Task: estimate the rev-vdW-DF2 result for the (110) surface of Mg2Rh3In [P4/mmm] (8.9 Å film).
Answer: workfunction 4.58 eV